[r2SCAN] KSi2P3 (C2/c, No. 15), self-trapped electron polaron (remark: no self-trapped carrier was found): trapping energy = 0.00 eV
[r2SCAN with HSE06 band edges] Cd2(SO4)(OH)2 (C2/c, No. 15), substitutional F impurity at the O site, Wyckoff site 8f, x = 0.18, y = 0.13, z = 0.8: transition level (+1/-1) above E_v = 3.76 eV, transition level (+1/-1) below E_c = 0.81 eV
[r2SCAN with HSE06 band edges] MgTe2O5 (Pbcn, No. 60), O vacancy, 8d site (0.19, 0.21, 0.18), growth conditions most favorable to the defect (remark: further charges may be stable): defect formation energy E^f for a mid-gap Fermi level = 1.39 eV
[HSE06] zinc-blende GaP, Pd_i migration, neutral: three-dimensional diffusion barrier = 0.41 eV
[r2SCAN+rVV10] Ca2Co (C2/m, No. 12): closest Co–Co contact distance = 2.24 Å, shortest Ca–Co bond length = 2.89 Å
[r2SCAN] GaRuO4 (P2_1/c, No. 14): formation energy = -1.47 eV/atom
[HSE06] Sr3Ga4O9 (P-1, No. 2), (010) slab, O-terminated, with Ga beneath, from the bulk band edges: electron affinity (EA) = 2.65 eV
[r2SCAN+U+rVV10] FeNF2 (C2/m, No. 12), (401) slab, F-terminated, with Fe beneath: γ_surf = 0.18 J m-2